At the HSE12 level, InAlSe₂ (space group Pnma) shows a calculated smallest direct gap of 1.786 eV.
According to MACE-MPA-0 (machine-learned potential), SiGe₉ (space group R3m) has a formation energy of 0.0 eV/atom.
At the r²SCAN level, In₄Al₂N₃P₃ (space group C222) shows a lowest optical phonon at the zone centre (negative if imaginary) of 75.21 cm⁻¹.
According to MS-B86bl, TaVRh₂ (space group P4/mmm) has a calculated band gap of 0.0 eV.
At the GGA-PBEsol level, BaLa₂Se₃ (space group P-3m1) (remark: without LO-TO splitting) shows a highest zone-center phonon frequency of 183 cm-1.
According to PBEsol+SOC, VZn₃ (space group P6₃/mmc) has a calculated band gap of 0.0 eV.
At the PET-OMAD-S (machine-learned potential) level, epsilon-In₂S₃ (+1.5% shear strain between [0001] and [1-100]) shows a lowest optical phonon at the zone centre (negative if imaginary) of 59.24 cm⁻¹.
At the HSE level, AgBSiO₄ (space group I-4) shows a calculated smallest direct gap of 4.978 eV.
According to HSE, K4AgCl5 (space group R-3m) has a mean electron effective mass of 0.62 m_e.
At the r²SCAN level, Na₂AsH (space group I4mm) shows a hole mass (harmonic mean over directions) of 0.475 m_e.
According to M08-SO, CsNaS (space group P4₂/mmc) has a calculated smallest direct gap of 3.617 eV.
According to r2SCAN+SOC, Al3SeS (space group P2/m) has a calculated band gap of 0.0 eV.
According to MACE-MPA-0 (machine-learned potential), Lu₂PtAl₃ (space group R-3m) has an elastic constant C44 of 67.82 GPa, a Poisson's ratio (Hill average) of 0.257, a longitudinal speed of sound in a polycrystal of 4.548 km/s, a transverse speed of sound in a polycrystal of 2.601 km/s and an elastic Debye temperature of 324.4 K.
At the BEEF-vdW level, LiGaTe₂ (space group I4/mcm) shows a volume of 28 Å³/atom.
At the r²SCAN level, Ca₂Mg₃Zn (space group R-3m) shows a resistivity times mean free path, ρλ (along c) of 11.25 10⁻¹⁶ Ω m².
At the r²SCAN level, AuCu₂VSe₄ (space group P-42m) (on the lattice of AgCu2VSe4) shows a calculated band gap of 0.8 eV.